DFT results

Within rev-vdW-DF2, cyclo[CH(SiH)CHCHCHCH]* ⟶ (Cp)* + SiH* on Ti₅Si₃(0001) with mixed Si/Ti termination (remark: the program warned about an electronic state) is found to have a Si-C distance in the transition state (breaking bond) of 2.44 Å, a magnitude of the transition state's imaginary frequency (rigid slab) of 199 cm-1, a net Bader charge on the adsorbate in the transition state of -1.11 e and a zero-point correction to the forward barrier of -0.05 eV.
Within rev-vdW-DF2, the reaction [CH3][N]1[Si]2[N]([CH3])[C]12[CH3]* → cyclo[C(CH3)N(CH3)SiN(CH3)]* on Ni/Si-terminated NiSi(010) (axes b < a < c) (remark: further bonds break past the saddle) is found to have a Si-C distance in the transition state (breaking bond) of 2.57 Å, a magnitude of the transition state's imaginary frequency (rigid slab) of 84 cm-1, a net Bader charge on the adsorbate in the transition state of 0.28 e and a zero-point correction to the forward barrier of -0.02 eV.